compound	space group	functional	energy of mixing from HfZr2Se6 and HfZr2S6 in the P-31m structure [meV/atom]
Zr2HfSe5S	Cm	HSE06+D3	0.868
HfZr2Se3S3	P1	HSE06+D3	1.620